Calculated properties

collision-limit rate theory on CCSD(T)//ωB97X-D3(BJ) predicts that the gas-phase protolysis Ru(NH2)2Cl2 + NH3 → Ru(NH2)3Cl + HCl (remark: the same calculation in ωB97M-V missed its lab check on rates; no saddle was found, and the real rate may be far lower; the pair may be trapped as a complex) has an upper limit to log₁₀ k at 100 °C (high-pressure limit, k in cm³ molecule⁻¹ s⁻¹) of -16.5, an upper limit to log₁₀ k at 200 °C (high-pressure limit, k in cm³ molecule⁻¹ s⁻¹) of -15.1, an upper limit to log₁₀ k at 300 °C (high-pressure limit, k in cm³ molecule⁻¹ s⁻¹) of -14.1 and an upper limit to log₁₀ k at 400 °C (high-pressure limit, k in cm³ molecule⁻¹ s⁻¹) of -13.4.
RPBE+D4 gives diffusion of the interstitial H in bulk tetragonal MoSi2 (remark: the same calculation in r2SCAN missed its lab check) a migration activation energy of 0.47 eV.
PBEsol on HSE06 geometries predicts that Ag on Zn's site next to S on O's site in wurtzite ZnO (space group P63mc) (charge 0, spin 1/2, about C3v symmetry, nucleus: Zn with 4 O at 1.97 to 2.02 Å, 4.69 Å from the atom with the most spin) has a CQ(⁶⁷Zn) of 6.81 MHz and a spin density integrated over the atom's Voronoi cell of 0.006 electrons.
r2SCAN+rVV10 predicts that the band of the bend of OH bonded to two Al (the 2nd highest in wavenumber of 3 such; one mode per cell) at the reacting site after the step O-H* + (O)2HfCl2* → (O)3HfCl* + HCl (earlier: HfCl4 binds at O-H and loses Cl as HCl, then the grafted group loses Cl as HCl to another O-H) on hydroxylated α-Al2O3(0001), with 15.3 bridging OH per nm² (1.4 nm² cell) (remark: not checked against measurements; the product may have lower forms) has an infrared intensity I⊥ (per cell, field perpendicular to the surface plane) of 5.1 km/mol.
HSE06+D3(BJ)//r2SCAN+rVV10 gives Zn_4/4H-SiC(0001) with each topmost Si atom capped by one H (most stable configuration found, no reaction with the surface) (remark: the same calculation in r2SCAN+rVV10 missed its lab check; a larger cell may hold a lower, longer shape) an energy per atom to break the cluster up completely into isolated adatoms on the surface of 0.13 eV, a mean adsorption energy per atom relative to free atoms (positive = exothermic) of 0.36 eV and an energy cost of dividing into two surface-bound clusters with 2 and 2 atoms of 0.30 eV.
r2SCAN gives Ni substituting for Cu at the (211) twin boundary in θ-CuAl₂ (solute swapped for a Cu atom 0.5 Å from the plane of the boundary, one per 0.74 nm² of boundary area) (remark: not checked against measurements) an energy of the segregated solute minus that of the solute on a substitutional site in bulk CuAl₂ of -0.07 eV.
r2SCAN gives an O atom (bonded to 2 In, 1 Ga and 1 Zn; 3.60 Å from the defect) at an O vacancy holding one H (charge -1; as H on metal; the missing O was bonded to 2 In and 2 Ga; nearest metals Ga at 1.6 Å, Ga at 1.7 Å, In at 2.5 Å, In at 2.9 Å and In at 3.5 Å) in amorphous In-Ga-Zn oxide (In:Ga:Zn = 3:2:1) (remark: not checked against measurements; a learned potential made the glass; metals trap two of the electrons, and in HSE06 such forms are almost never as stable as charge +1; includes a lasting rearrangement of the glass; without the cell's charged background, about 0.2 eV higher per unit of positive charge; with the core hole its sign may differ) an initial-state chemical shift of the O 1s binding energy from its mean in the defect-free film of 0.67 eV and a ΔEB(O 1s, initial state) with respect to the same site in the defect-free cell of 0.21 eV.
r2SCAN+rVV10 gives initially bare α-MoO3(010), after adsorbing 7.0 HF per nm² (1.29 nm² cell) (remark: a rebuilt layer, which a real surface needn't reach; from a provisional projection; the slab may be too thin) a pre-modification mean ICOHP of the back bonds to Mo that survive, at surface O that becomes bonded to 1 added H of -5.21 eV and a mean ICOHP per intact O–Mo back bond in the modified surface, surface O carrying 1 added H of -5.04 eV.
r2SCAN on HSE06 geometries predicts that a Hf atom occupying a Zr lattice site adjacent to a La atom occupying a Zr lattice site (HfZr–LaZr) in m-O₂Zr (charge 0, spin 1/2, about C1 symmetry, nucleus: O with 1 Hf at 2.04 Å, 1 O at 2.11 Å, 1 Zr at 2.12 Å and 1 La at 2.38 Å, with the most spin) (remark: a lower, rearranged state exists; in a test radical the isotropic part was over 25% off the all-electron value) has an isotropic part of the ¹⁷O hyperfine tensor of -77.4 MHz and an anisotropic part b of the ¹⁷O hyperfine interaction (A∥ = a_iso + 2b) of -75.1 MHz.
r2SCAN ΔSCF on r2SCAN+rVV10 geometries gives an F atom (in F5Mo; bonded to Mo, and to Hf of the surface) of reacted MoF6 (split into F5MoO (with O from the slab, on Hf) and F (on Hf)) on surface-hydroxylated m-HfO₂(001) (7.6 OH_br/nm²) (surface coverage 0.95 nm⁻²) (remark: its lab check passed, but had no case like this; other products may be lower) a BE(F 1s) relative to E_vac of the surface prior to adsorption (single-line experimental calibration) of 689.93 eV.
DD-r2SCAN predicts that a F atom occupying an O lattice site adjacent to a Zn atom occupying a Ga lattice site (FO–ZnGa) in beta-Ga₂O₃ (space group C2/m) (charge-state-specific ground-state geometry) (remark: not checked against measurements) has an Ω_rel at q = 0 of 2.8 Å3, a formation energy sensitivity to equibiaxial tensile strain in the (001) plane for the defect with charge 0, ∂E_form/∂ε of -49 meV/% and a formation energy change per unit tensile strain under [100] uniaxial stress, defect charge 0 of -2 meV/%.
r2SCAN molecular dynamics gives the recoil ejection of GeBr2 from the surface of Br/Ge(100) at a coverage of 12.5 nm⁻² (substrate initially bare with p(2×2) buckled dimers) (single 3.29 eV recoil event, entire GeBr₂ fragment knocked perpendicularly away from the surface, initially held by 2 Ge–Ge bonds with its Ge atom 1.57 Å lower than the highest atom, lateral cell area 1.28 nm², 0 K) a m(GeBr₂) within the atomic spheres at t = 33.32 fs of 0.00 Bohr magnetons, a m(GeBr₂) within the atomic spheres at t = 68.79 fs of 0.00 Bohr magnetons, a m(GeBr₂) within the atomic spheres at t = 116.79 fs of 0.00 Bohr magnetons, a m(GeBr₂) within the atomic spheres at t = 176.79 fs of 0.19 Bohr magnetons, a m(GeBr₂) within the atomic spheres at t = 248.79 fs of 0.09 Bohr magnetons and a m(GeBr₂) within the atomic spheres at t = 326.79 fs of 0.04 Bohr magnetons.
ωB97M-V//ωB97X-D3(BJ) predicts that the gas-phase dissociative ionization e⁻ + Mo(NCMe)2 → Mo(NCMe) + MeCN⁺ + 2 e⁻ (NCMe: acetonitrile) (remark: not checked against measurements; unsure, as CCSD(T) disagrees) has a thermodynamic energy threshold E_thr at 0 K of 13.57 eV.
r2SCAN+rVV10 predicts that a shorted capacitor of wurtzite Al0.67Sc0.33N (0001) between Ti-ended TiN(111) electrodes (8 cation planes thick, ordered alloy with zigzag chains of the rarer cation, rock-salt TiN strained to fit the film, abrupt single-domain model, polarized from bottom to top, with one added N atom in the layer of cation plane 4 from the bottom, one per 55 Å², neutral cell, planes counted from the interface that the polarization points away from) (remark: not checked against measurements; the electrode is strained by up to 5.6%) has an electronic density of states D(EF) in cation layer 1 of 0.077 per eV per cation, an electronic density of states D(EF) in cation layer 2 of 0.0063 per eV per cation, an electronic density of states D(EF) in cation layer 3 of 0.0039 per eV per cation, an electronic density of states D(EF) in cation layer 4 of 0.0039 per eV per cation, an electronic density of states D(EF) in cation layer 5 of 0.0027 per eV per cation and an electronic density of states D(EF) in cation layer 6 of 0.0013 per eV per cation.
r2SCAN gives interstitial Si near the interface of HfO2/SiO2 on Si(001) (1.3 Å into the amorphous HfO2 from interface 2, the first interface of SiO2 with HfO2, bonded to 1 Hf + 3 O at charge +2, bonded to 3 O + 1 Si at charge 0, Fermi level at the VBM of Si, against Si) (remark: one site in one model; not checked against measurements) an E_f (q = 0) of 2.80 eV.
harmonic transition-state theory on r2SCAN+rVV10//rev-vdW-DF2 predicts that the reaction Al(N(CH3)2)(acac)* → Al(N(CH3)2)* + acac* on Al-terminated NiAl(100) (acac: acetylacetonate) (remark: the same calculation in rev-vdW-DF2 missed its lab check on barriers) has a log10 of the forward rate constant in s⁻¹ at 200 °C of 1.0, a log10 of the forward rate constant in s⁻¹ at 300 °C of 3.3, a log10 of the forward rate constant in s⁻¹ at 400 °C of 4.9 and a log10 of the reverse rate coefficient in s⁻¹ per surface site at 300 °C, for unit coverages of the reacting species of 5.8.